Zr$_3$Au$_3$Zn$_3$Al$_2$Ga (P$\bar{1}$, No. 2) by BEEF-vdW (remark: doubtful: it includes the strain energy of another functional's geometry) → formation energy from the elements -0.41 eV/atom